We ran HSE06+D3 on a 2D sheet of Al<sub>2</sub>B<sub>4</sub>N<sub>5</sub>P (space group R3, #146) (layer number N = 1) and found that its computed smallest direct gap is 2.897 eV.